Compound & Symmetry & System & Functional & Remark & Result \\
\hline
gaseous SeF4⁻ & - & doublet, anion of: selenium tetrafluoride & ωB97X-D3(BJ) & - & Se partial atomic charge (Hirshfeld) 0.35 e; Hirshfeld (stockholder) charge of each F atom -0.34 e; Hirshfeld atomic spin population of selenium 0.62; Hirshfeld ρ$_s$ per F atom 0.10 \\
P2 adsorbed on the Si-terminated Mo$_3$Si(110) surface & - & - & rev-vdW-DF2 & a bond is so stretched that an adsorbate may be little more than its pieces & shortest adsorbate-to-substrate P–Si bond distance 2.29 Å; shortest adsorbate-to-substrate P–Mo bond distance 2.48 Å \\
molybdenum (Mo) & Im$\bar{3}$m & freestanding 0.67-nm-thick (110)-oriented thin film, 3 atomic planes, ordered array of 7.1 Cl adatoms per nm² on the upper surface, at 300 K, current flow in the [001] direction & RPBE on rescaled r²SCAN geometries & not checked against measurements; the adsorbed atoms are so close that they probably repel and overlap & ballistic conductance per unit width 9.00 G₀/nm; conductance per unit cross-section in the ballistic limit 1.04 ×10¹⁵ S/m²; ballistic G/A as a fraction of the bulk value 0.831; (σ/τ)/(σ/τ)_bulk at equal constant τ 0.518; ballistic conductance relative to the clean film along the same crystal direction 0.692 \\
amorphous Si3N4 with 4.3 NH2 and 4.3 NH per nm² & - & inhibitor layer of hexafluoroacetylacetone (enol) (bound by Hhfac + NH2* → C5HO2F6* + NH3), 1.16 nm² cell & HSE06-D3(BJ)//r²SCAN+rVV10 & r2SCAN+rVV10 missed its lab check on layers' densities and losses; one patch of a glass that a learned potential made; the slab has a lower form & saturation packing density, limited by available sites or by a loss of over 0.5 eV in energy gain relative to the first molecule 1.7 molecules per nm² \\
cubic yttrium oxide & - & silver interstitial (Ag$_\text{i}$), at the chemical-potential limit giving the lowest formation energy, Δμ(Ag) = 0 eV (elemental reference) & r²SCAN with HSE06 band edges & a lower state may be missing; an unsure finite-size correction; not checked against measurements & formation energy (charge +3, Fermi level at VBM) -1.02 eV \\
monoclinic HfO$_2$, space group P21/c, doped with magnesium (9.38% of cation sites) and containing 4.69% compensating oxygen vacancies & - & zero stress, one Hf$_{29}$Mg$_3$O$_{61}$ special quasirandom structure (SQS) & DFT-LDA & not checked against measurements & shortest axis of the pseudocubic unit cell 5.067 Å; intermediate edge length of the pseudocubic cell 5.088 Å; largest pseudocubic lattice parameter 5.220 Å \\
amorphous Al2O3 with 7.2 OH per nm² & - & reaction Mo(CO)6 → Mo(CO)5* + CO at a full inhibitor layer of butylphosphonic acid (bound by BuPO3H2 + OH* → PC4H10O3* + H2O; 5.4 per nm²), 1.11 nm² cell, gas at 10 Pa & transition-state theory on HSE06-D3(BJ)//r²SCAN+rVV10 & not checked against measurements; a structure isn't fully relaxed; from a constrained structure, not a true saddle; one patch of a glass that a learned potential made; the final products' energy is unknown; the reference layer relaxed to a lower form; the slab has a lower form; with estimated vibrations & log10 of net reaction events per site per second at 150 °C, disregarding competing reactions -147.7; log10 of net reaction events per site per second at 250 °C, disregarding competing reactions -119.6; log10 of net reaction events per site per second at 350 °C, disregarding competing reactions -100.4 \\
a-In–Ga–Zn–O with cation ratio In:Ga:Zn = 4:2:3 & - & O atom (bonded to 1 In, 1 Ga and 1 Zn at 1.82 to 2.09 Å), pristine, quenched model 4 & r²SCAN with semicore states & such values missed their lab check; a learned potential made the glass & ¹⁷O quadrupolar coupling constant C_Q 5.43 MHz \\
hydrogen interstitial close to the amorphous Al$_2$O$_3$/amorphous In$_3$GaZn$_2$O$_8$ interface & - & 3.2 Å inside a-Al$_2$O$_3$ from interface 1, coordinated by 1 O (q = +1) or by 2 Al and 1 Zn (q = -1) & r2SCAN meta-GGA & one site in one model; shallow levels aren't counted & only stable charge state within the gap of amorphous In$_3$GaZn$_2$O$_8$ 1 e \\
product complex of the gas-phase protolysis Rh(acac)3 + HI → Rh(acac)2I + Hacac & - & singlet; Hacac: acetylacetone (enol), acac: acetylacetonate & PBE0-D3(BJ)//ωB97X-D3(BJ) & not checked against measurements & enthalpy change from the free reactants at 298 K -64.2 kJ mol⁻¹ \\
an isolated pair of neutral H and Sn atoms & - & lowest electronic state found, head-on collision, by centre-of-mass energy & scalar-relativistic MP2 & not checked against measurements & r$_{min}$(E = 1 eV) 1.237 Å; r$_{min}$(E = 3 eV) 1.152 Å; r$_{min}$(E = 10 eV) 0.982 Å; r$_{min}$(E = 30 eV) 0.766 Å; r$_{min}$(E = 100 eV) 0.526 Å; r$_{min}$(E = 300 eV) 0.3546 Å \\
silicon (Si) & Fd$\bar{3}$m & (111) cleavage through a layer of substitutional Sb on Si sites, Sb areal density 1.95 nm⁻², i.e. 1 per 4 in-plane primitive cells, uncharged cell, interlayer spacing 2.36 Å at the cut & r2SCAN meta-GGA & - & energy per unit area to pull the two half-crystals rigidly apart by 0.25 Å 0.229 J m-2; energy per unit area to pull the two half-crystals rigidly apart by 0.45 Å 0.580 J m-2; energy per unit area to pull the two half-crystals rigidly apart by 0.54 Å 0.750 J m-2; energy per unit area to pull the two half-crystals rigidly apart by 0.65 Å 0.959 J m-2; energy per unit area to pull the two half-crystals rigidly apart by 0.9 Å 1.404 J m-2; energy per unit area to pull the two half-crystals rigidly apart by 1.4 Å 2.109 J m-2 \\